Formula	Symmetry	Case	Theory	Remark	Result
RuBiAs	P21/c	(010) surface, 9.7 Å film	LDA	doubtful: it includes the strain energy of another functional's geometry	E_surf 1.11 J/m^2
Hf3CP	Cmcm	carbon-site sulfur, substituted fraction x = 1/6	HSE06	doubtful: it includes the strain energy of another functional's geometry	substitution energy -0.30 eV
NbW2TiO8	Pmm2	-	PBEsol	-	lattice parameter along the a axis 4.022 angstrom; lattice parameter b 6.099 angstrom; lattice parameter c 8.479 angstrom
Ge2SnN4	R3m	-	PBEsol	-	elastic stiffness constant C44 114.3 GPa; highest zone-center phonon frequency of the computed cell 840.2 1/cm; Hill-averaged Poisson ratio 0.246; Vickers hardness (empirical model) 18.92 GPa; longitudinal sound velocity vl (polycrystalline) 7.370 km s⁻¹; vt (polycrystal) 4.274 km s⁻¹
SnAg6Sb	P-6m2	-	r2SCAN-L	doubtful	ΔH_mix relative to Ag3Sn (P63/mmc) and Ag3Sb (P63/mmc) 0.475 meV per atom
Bi6LaCa	P4/mmm	bismuth-site arsenic (next to 8 Bi and 4 Ca), substituted fraction x = 1/24	TM	doubtful: it includes the strain energy of another functional's geometry	substitution energy 0.18 eV
AgCuIn2Te4	I-42m	-	evGW0@r2SCAN	-	computed bandgap energy 0.38 eV
GaZr4Si	-	film with its surfaces parallel to the (101) planes, ~8 Å thick, indexed on the ordered crystal's axes, outermost Ga replaced by Cd	PBEsol	-	density of electronic states g(E) within roughly 0.2 eV on either side of the Fermi level 1.053 states/eV per atom
AlAuTa2	-	film with its surfaces parallel to the (110) planes, about 8 Å thick, with gallium in place of the outermost aluminum	SG4	-	vacuum work function 4.46 eV
Sn4Cu5Au	P1	neutral missing copper atom (next to 2 Au, 3 Cu and 5 Sn), 30-site supercell	r²SCAN	-	density of electronic states g(E) within roughly 0.4 eV on either side of the Fermi level 0.323 states/eV per atom
Zn2HgS2Se (11-20) surface	R3m	9.8 Å thick	r2SCAN+D3(BJ)	-	E_surf 0.37 J/m^2
BiCuO3	-	film with its surfaces parallel to the (001) planes, ~13 Å thick, indexed on the ordered crystal's axes, outermost Bi replaced by P	HSEsol+SOC	-	E_vac − E_CBM 6.58 eV
1T-NbS2	P-3m1	Bi substituting for S, 1 in 18	HSE06+D3(BJ)	doubtful: it includes the strain energy of another functional's geometry	substitution energy 1.85 eV
CoPt2	I41/amd	-	PBEsol+SOC	-	density of electronic states g(E) within roughly 0.4 eV on either side of the Fermi level 1.234 states/eV per atom; maximum site-projected spin moment 1.921 μ_B; largest single-atom μ_orb (magnitude) 0.081 μ_B
SnPbK2As2	P3m1	-	TM	doubtful: it includes the strain energy of another functional's geometry	E_f -0.37 eV/atom
VNbO5	Pnma	vanadium-site ruthenium, substituted fraction x = 1/4	vdW-DF-cx	-	computed largest spacing between adjacent energy levels near the Fermi level 0.855 eV; computed energy gap between occupied and unoccupied states 0.000 eV